Computed values

Formula; Functional; Remark; Result
EtCp–SiCl2 bond scission in adsorbed cyclo[C(CH2CH3)(SiCl2)CHCHCHCH] on Co/Si-terminated CoSi2(110) (both fragments adsorbed); rev-vdW-DF2; -; "C-Si distance in the transition state (breaking bond) 2.60 Å; magnitude of the transition state's imaginary frequency (rigid slab) 138 cm-1; net Bader charge on the adsorbate in the transition state -0.59 e; zero-point correction to the forward barrier -0.05 eV"
reaction SiH2CH3* → CH3* + SiH2* on Si/Ti-terminated C54-TiSi2(131) (axes a < b < c); rev-vdW-DF2; the saddle has no imaginary mode on a rigid slab; "C-Si distance in the transition state (breaking bond) 2.60 Å; net Bader charge on the adsorbate in the transition state -0.53 e; zero-point correction to the forward barrier -0.04 eV"